formula & symmetry & system & functional & mean distance to the nearest neighbour [Å] & shortest distance from Si to its first shell of neighbours [Å] & longest distance from Si to its first shell of neighbours [Å] \\
\hline
SnSiGe2 & Fmm2 & +3% biaxial strain in the (001) plane, other dimensions held & GGA-PBEsol & 2.501 & 2.463 & 2.613 \\